Calculated properties

DFT-HSE06 predicts that neutral interstitial N in hexagonal indium gallium nitride (InGa3N4) (P6_3mc) (48-atom cell) has a calculated highest occupied to lowest unoccupied eigenvalue gap of 1.421 eV, a cell spin magnetic moment of 1 Bohr magnetons and a maximum site-projected spin moment of 0.249 Bohr magnetons.
DFT-PBE gives N substituting for O (next to 3 Al) in In2GaAlO6 (P-6m2) (1 in 18) a cell spin magnetic moment of 1.001 Bohr magnetons and a maximum site-projected spin moment of 0.550 Bohr magnetons.
rVV10 predicts that FeNbS4 (P-6m2) has a DOS within ~0.4 eV of EF of 0.616 states/eV per atom, a spin polarization P close to the Fermi level of -17.05 % and a maximum site-projected spin moment of 1.542 Bohr magnetons.
DFT-r2SCAN predicts that the (100) surface of LaIrNiAs2 (P4/nmm) (6.5 Å film) (remark: doubtful: it includes the strain energy of another functional's geometry) has a surface energy σ of 1.1 J/m2.
MACE-MPA-0 (machine-learned potential) gives a (1 0 0) slab of tetragonal intermetallic Sc2Ni2Sn (P4/mbm) (7.1 Å film) a surface energy σ of 1.3 J/m2.
DFT (LDA) predicts that a (0 0 1) slab of C11b NbSi2 (I4/mmm) (8.2 Å film) has a WF of 4.3 eV. When NbSi2 (P6222) is measured, the work function is 4.18 eV (298 K).
DFT-PBE gives a (001) slab of intermetallic AuCu5 (about 13 Å thick ({111} on the underlying cubic axes), with Ni for the outermost Cu) a calculated energy band gap of 0.0 eV.
DFT-PBE predicts that a (0 1 0) slab of orthorhombic BaScGeSi (Amm2) (4.3 Å film) has a mean nearest-neighbour (NN) spacing of 2.752 Å, a separation of the film's two opposite outermost atomic planes of 5.057 Å and a separation of the closest pair of atoms of 2.491 Å.
DFT-PBEsol predicts that Ga substituting for Li in LiPd7 (Fm-3m) (1 in 4) (remark: doubtful) has a substitution energy E_sub of -0.7 eV.
DFT (LDA) predicts that tetragonal yttrium platinum tin germanide (Y2Pt2SnGe) (P-4m2) (remark: doubtful: it includes the strain energy of another functional's geometry) has an YPtSn–YPtGe mixing energy (F-43m endmembers as reference) of 12.77 meV/atom.
PBE+D3(BJ) gives a Si-for-Ga substitution (site 4 of 4) in trigonal Ga4TeSeS2 (P3m1) (1 in 16) an a of 3.784 Å, a lattice parameter c of 15.80 Å, an average of the 4 shortest interatomic distances from the doping site of 2.289 Å and a per-atom volume change ΔV/V0 of -0.467 %.
PBE+D3(BJ) predicts that rhombohedral yttrium chloride (YCl) (R-3m) has an enthalpy of formation of -1.6 eV atom⁻¹.
SCAN predicts that trigonal TaWSe2Te2 (P3m1) (remark: doubtful: the average over energy may be far from the value at the Fermi level itself, and can even change the other way) has a DOS within ~0.4 eV of EF of 0.397 states/eV per atom.
r2SCAN+rVV10 predicts that tetragonal yttrium lutetium nickel antimonide (YLuNi2Sb2) (P-4m2) has a harmonic average of the effective mass of holes over crystal directions of 0.222 mₑ and a LuNiSb–YNiSb mixing energy (F-43m endmembers as reference) of 3.52 meV/atom.
DFT-PBEsol gives trigonal lithium tantalum oxide (Li2TaO2) (P-3m1) an a of 2.925 Å, a lattice parameter c of 6.049 Å, a density of 8.403 g/cc, a mean nearest-neighbour (NN) spacing of 1.905 Å and a Ta–neighbour distance averaged over the 6 closest atoms of 2.304 Å.
HSE06@PBE predicts that a (001) slab of lithium fluoride (LiF) (about 10 Å thick, with Na for the outermost Li) has a calculated minimum direct energy gap of 7.509 eV.